r²SCAN with semicore states gives an O atom (bonded to 2 In and 2 Zn at 1.91 to 2.20 Å) in a-InGaZnO (In:Ga:Zn = 2:1:2) (quenched sample no. 7, free of defects) (remark: such values missed their lab check; a learned potential made the glass) a ¹⁷O C_Q of -2.18 MHz.
LAK on r²SCAN geometries predicts that an O atom (bonded to 3 In and 1 Zn; 3.98 Å from the defect) at interstitial H (charge +1; as a hydroxyl; nearest metals Ga at 2.5 Å, In at 2.6 Å, In at 2.8 Å, In at 3.1 Å and In at 3.3 Å) in a-InGaZnO (In:Ga:Zn = 3:2:1) (remark: such values missed their lab check; a learned potential made the glass) has a ¹⁷O C_Q of -2.20 MHz.